Computed values

monoclinic HfTl2Se3 (No. 11), vanadium dopant on a Hf site, in the growth that favours it most by r2SCAN+rVV10 with HSE06 band edges (remark: further charges may be stable) -> energy of defect formation with the Fermi level at the gap centre -0.05 eV
orthorhombic disilicon dinitride oxide (Si2N2O) (No. 36), O-on-N antisite by r2SCAN -> metastable (+/0) thermodynamic transition level above the valence band edge 3.91 eV, metastable (0/-) thermodynamic transition level above the valence band edge 3.85 eV, metastable (-/2-) thermodynamic transition level above the valence band edge 5.70 eV
tetragonal AlHg2AgTe4 (No. 121), N dopant on a Te site by HSE06 -> (0/-) thermodynamic transition level above the valence band edge 0.02 eV, (0/-) thermodynamic transition level below the conduction band edge 0.95 eV
zinc-blende boron nitride, Mg–vacancy pair moving on the B sublattice, q=-4 by HSE06 (remark: The guest and the vacancy have formal charges of one sign, so they may repel, and be kept together only by the definition) -> barrier to long-range migration in three dimensions 3.23 eV, peak energy of the highest guest-atom jump 0.60 eV
triclinic Pb6B10O21 (No. 2), Tl dopant on a Pb site, site 2i at 0.34 0.14 0.7 by r2SCAN with HSE06 band edges -> 0–0 transition energy for electron capture starting from charge state 0 3.25 eV, lattice relaxation energy for electron capture by the 0 charge state 1.28 eV, mean energy of the phonons coupled to electron capture by a center of charge 0 59 meV, classical barrier for electron capture by multiphonon emission at a center of charge 0 0.75 eV, E_em (radiative e⁻ capture, initial charge 0) 1.96 eV, spectral width of the emission at T = 300 K (e⁻ capture, initial q = 0) 0.72 eV
Mg2InPN4 (Pmn21), (010) surface, ending in Mg2N2 over PN by r2SCAN -> surface energy γ 1.48 J/m^2
cubic PtTmSb (No. 216), Te dopant on a Sb site by r2SCAN with HSE06 band edges (remark: 4f levels left out) -> (+/0) thermodynamic transition level above the valence band edge 0.61 eV, (+/0) thermodynamic transition level below the conduction band edge 0.00 eV
triclinic V2FeAgO7(001) slab (No. 2), outermost layer O, subsurface Ag by r2SCAN+U -> outward relaxation of surface O atoms relative to the slab center -0.15 angstrom
rhombohedral Mn3CaBr8 (No. 166) by r2SCAN+U+rVV10 -> energy of exfoliation 11.8 meV/Å², E_exfol/atom 53 meV per atom, IE (monolayer) 7.05 eV, electron affinity of an isolated layer 3.28 eV
monoclinic TaMgLaSrO6 (No. 7), self-trapped hole by r2SCAN -> polaron binding energy 0.72 eV, level energy relative to the VBM (E − E_VBM) 1.86 eV, structural distortion energy ΔE_dist 1.14 eV
2H-molybdenum disulphide (No. 194), O dopant on a S site adjacent to a C dopant on a S site by HSE06 (remark: C_S–O_S(-1) has its parts in two layers) -> net spin magnetic moment m_s at defect charge -1 1 μ_B
monoclinic ordered Hf0.5Zr0.5O2 (No. 7), Y dopant on a Hf site adjacent to an Y dopant on a Hf site, an ordered alloy by PBE0 -> complex binding energy ((Y_Hf-Y_Hf)^{0} formed from Y_Hf^{0} + Y_Hf^{0}, positive means attraction) 0.19 eV, complex binding energy ((Y_Hf-Y_Hf)^{2-} formed from Y_Hf^{-} + Y_Hf^{-}, positive means attraction) -0.18 eV
trigonal magnesium bismuthide, interstitial H atom by r2SCAN+rVV10 with HSE06 band edges -> (0/-) thermodynamic transition level above the valence band edge 0.00 eV, (0/-) thermodynamic transition level below the conduction band edge 0.24 eV
monoclinic In2CaF8 (No. 12), O dopant on a F site, site 8j at 0.14 0.19 0.32 by r2SCAN with HSE06 band edges (remark: further charges may be stable) -> emission bandwidth at 300 K for hole capture by a center of charge -1 0.80 eV
orthorhombic VLiCs2O4(110) slab (No. 36), outermost layer Cs, subsurface O and O by r2SCAN -> surface energy γ 0.40 J/m^2
Ruddlesden-Popper Fe2Sr3O7(103) slab, outermost layer a half-occupied layer of FeO, subsurface a half-occupied layer of Sr, O, a half-occupied layer of FeO and O by r2SCAN -> surface energy γ 1.52 J/m^2
tetragonal In3AgP2Te2 (No. 115), C dopant on a P site, in the growth that favours it most by r2SCAN+rVV10 with HSE06 band edges -> formation energy (charge 0, Fermi level at VBM) 3.09 eV, formation energy (charge -1, Fermi level at VBM) 3.14 eV
orthorhombic SiSb2 (No. 55) by HSE06 -> calculated band gap of the monolayer 1.64 eV
BaCuScS3 (Cmcm), Ba vacancy by HSE06 -> (0/-) thermodynamic transition level above the valence band edge 0.03 eV, (0/-) thermodynamic transition level below the conduction band edge 1.74 eV, (-/2-) thermodynamic transition level above the valence band edge 0.13 eV, (-/2-) thermodynamic transition level below the conduction band edge 1.64 eV
tetragonal Al2MgSiN4 (No. 121), Li dopant on a Mg site by r2SCAN with HSE06 band edges (remark: further charges may be stable) -> spectral width of the emission at T = 300 K (e⁻ capture, initial q = 0) 0.64 eV
cubic AgTe3(100) slab (No. 229), outermost layer AgTe3, subsurface AgTe3 by r2SCAN+rVV10 -> work function 4.60 eV
orthorhombic BiLa3O7(110) slab (No. 63), outermost layer a half-occupied layer of La2Bi2, subsurface 3 O, from the bulk band edges by HSE06 -> IP 5.20 eV
Sr6SnO8 (Fm-3m), Sn vacancy by r2SCAN with HSE06 band edges -> number of unpaired electrons in the -4 charge state 0.00
monoclinic PtCu2O5(132) slab (No. 15), outermost layer a half-occupied layer of PtCu2O5, subsurface PtCu2O5 and PtCu2O5 by r2SCAN -> mean surface energy γ 1.45 J/m^2, isotropic part of the mean tensile surface stress 1.0 N/m